Computed values

Crystal & Space group & Functional & Result \\
\hline
orthorhombic As1 Os1 P1 & Pmn2$_1$, orthorhombic & r2SCAN meta-GGA & ΔE$_f$ -0.44 eV atom⁻¹ \\
rhombohedral Ca1 Cu2 Li2 P2 & R-3m, rhombohedral & HSE06 hybrid DFT & ΔE$_f$ -0.79 eV atom⁻¹ \\
monoclinic soda ash & C2, monoclinic & HSE06 hybrid DFT & calculated smallest direct gap 6.17 eV \\
tetragonal Bi2 Cl3 Na1 O2 & I4/mmm, tetragonal & r2SCAN meta-GGA & mass density 5.87 g/cc; energy relative to the most stable decomposition products 22 meV atom⁻¹; E$_{coh}$ per atom 3.47 eV atom⁻¹ \\